Simulation summary

Crystal; Space group; expt.; Functional; Result
Ag5Zn4Al; P4/mmm, tetragonal; -; revTPSS; "ρ_calc 9.02 g/cm^3; total DOS at the Fermi energy 0.24 per eV per atom"
SrBrCl; Pnma, orthorhombic; -; r2SCAN+rVV10; "ρ_calc 3.85 g/cm^3; E_compound − E_competing phases 69 meV per atom; cohesion energy 4.22 eV per atom"
HfCuGa; P63/mmc, hexagonal; -; r2SCAN; "ρ_calc 10.81 g/cm^3; E_compound − E_competing phases 44 meV per atom; cohesion energy 4.79 eV per atom; total DOS at the Fermi energy 0.63 per eV per atom"
neodymium(III) carbodiimide (Nd2(CN2)3); R-3c, rhombohedral; -; r2SCAN; "ρ_calc 3.37 g/cm^3; E_compound − E_competing phases 45 meV per atom"
Cu3Hf3S8; R-3m; -; r2SCAN+rVV10; "ρ_calc 6.07 g/cm^3; E_compound − E_competing phases 20 meV per atom; cohesion energy 5.32 eV per atom; total DOS at the Fermi energy 0.26 per eV per atom"
Zr3Zn; Pm-3m, cubic; -; r2SCAN; "ρ_calc 6.87 g/cm^3; E_compound − E_competing phases 35 meV per atom; cohesion energy 4.76 eV per atom; total DOS at the Fermi energy 0.72 per eV per atom"
NaCrF4; P21/c; -; r2SCAN+U; "ρ_calc 3.37 g/cm^3; E_compound − E_competing phases -8 meV per atom"
Ho4PtGa12; Im-3m, cubic; -; r2SCAN; "ρ_calc 9.07 g/cm^3; E_compound − E_competing phases -13 meV per atom; total DOS at the Fermi energy 0.18 per eV per atom"
gallium(III) antimonide-I; -; density = 5.619 g/cm³ (sphalerite), cohesive energy = 2.96 eV per atom (heats of formation); r2SCAN+rVV10; "ρ_calc 5.59 g/cm^3; E_compound − E_competing phases -206 meV per atom; cohesion energy 3.12 eV per atom"
Sr5Pt4; Pnma, orthorhombic; -; r2SCAN; "ρ_calc 8.07 g/cm^3; E_compound − E_competing phases 0 meV per atom; cohesion energy 4.37 eV per atom; total DOS at the Fermi energy 0.24 per eV per atom"
BaPd2Sn; P63/mmc; -; r2SCAN+rVV10; "ρ_calc 7.63 g/cm^3; E_compound − E_competing phases 25 meV per atom; cohesion energy 4.37 eV per atom; total DOS at the Fermi energy 0.57 per eV per atom"
Ruddlesden-Popper BaLa2Fe2O7; -; -; r2SCAN; "ρ_calc 6.61 g/cm^3; E_compound − E_competing phases -10 meV per atom; cohesion energy 6.09 eV per atom"
bismuth sesquioxide (Bi2O3); P-3m1, trigonal; "Bi2O3 (P21/c): cohesive energy = 1735.6 kJ/mol (298 K, standard enthalpy of atomisation); Bi2O3 (α, P21/c): density = 9.4 g/cm³ (X-ray density)"; r2SCAN; "ρ_calc 10.10 g/cm^3; E_compound − E_competing phases 104 meV per atom; cohesion energy 3.80 eV per atom"
CaAg2SnS4; P-42m; -; r2SCAN; "ρ_calc 4.05 g/cm^3; E_compound − E_competing phases 72 meV per atom; cohesion energy 3.65 eV per atom"
HfCoGe2; P4/nmm, tetragonal; -; r2SCAN; "ρ_calc 10.07 g/cm^3; E_compound − E_competing phases 38 meV per atom; cohesion energy 5.15 eV per atom; total DOS at the Fermi energy 0.40 per eV per atom"
TiGeSi; Fdd2, orthorhombic; -; r2SCAN; "ρ_calc 5.52 g/cm^3; E_compound − E_competing phases 97 meV per atom; cohesion energy 4.84 eV per atom; total DOS at the Fermi energy 0.36 per eV per atom"
GeSb3Se6; R3, rhombohedral; -; optB86b-vdW; "ρ_calc 5.24 g/cm^3; E_compound − E_competing phases 116 meV per atom; total DOS at the Fermi energy 0.34 per eV per atom"
NaHf2VF11; C2/m; -; r2SCAN+U; "ρ_calc 4.94 g/cm^3; E_compound − E_competing phases -8 meV per atom"
Cr2Rh3; I4/mmm, tetragonal; -; r2SCAN; "ρ_calc 10.13 g/cm^3; E_compound − E_competing phases 24 meV per atom; cohesion energy 4.79 eV per atom; total DOS at the Fermi energy 1.01 per eV per atom"
V2ZnC MAX phase; -; -; r2SCAN; "ρ_calc 6.31 g/cm^3; E_compound − E_competing phases 6 meV per atom; cohesion energy 5.04 eV per atom; total DOS at the Fermi energy 0.42 per eV per atom"
TaCu3; P4/mmm, tetragonal; -; r2SCAN; "ρ_calc 11.76 g/cm^3; E_compound − E_competing phases 90 meV per atom; cohesion energy 4.82 eV per atom; total DOS at the Fermi energy 0.64 per eV per atom"
C49 zirconium disilicide; -; density = 4.88 g/cm³ (orthorhombic, theoretical density); r2SCAN; "ρ_calc 4.87 g/cm^3; E_compound − E_competing phases -4 meV per atom; cohesion energy 5.67 eV per atom; total DOS at the Fermi energy 0.21 per eV per atom"
Fe3GaSi2; P-3m1; -; r2SCAN; "ρ_calc 7.66 g/cm^3; E_compound − E_competing phases 105 meV per atom; cohesion energy 4.48 eV per atom; total DOS at the Fermi energy 0.37 per eV per atom"
Ti2Re; I4/mmm, tetragonal; -; PBEsol; "ρ_calc 10.10 g/cm^3; E_compound − E_competing phases 40 meV per atom; total DOS at the Fermi energy 1.49 per eV per atom"